First-principles data

r2SCAN meta-GGA predicts that a neutral Sr vacancy in Sr2Pt4Zn3In (P-4m2) (30-atom cell, from the pure elements) has a defect formation enthalpy ΔHf of 3.80 eV.
r2SCAN meta-GGA predicts that the (101) surface of Zr4AuGe (P4/mcc) (4.2 Å film) has an electron work function of 3.75 eV.